[AM05] Nb-Co compound NbCo2 in #227: DOS near E_F (about ±0.4 eV) = 1.503 states/eV per atom
[r2SCAN] Hf-Ti-Nb compound HfTiNb4 in #38, 1 + 1 superlattice: DOS near E_F (about ±0.4 eV) = 1.375 states/eV per atom